Computed values

crystal & system & theory & remark & valence band edge of the top half of the slab, referenced to the vacuum level [eV] & E_CBM − E_vac for the slab's top half [eV] \\
\hline
initially bare Si0.5Ge0.5(100), with buckled dimers (p(2×2)), after adsorbing 0.8 HCl per nm² & 1.23 nm² cell & HSE06//r²SCAN+rVV10 & one random arrangement of the alloy; r2SCAN+rVV10 missed its lab check on level shifts & -5.51 & -4.64 \\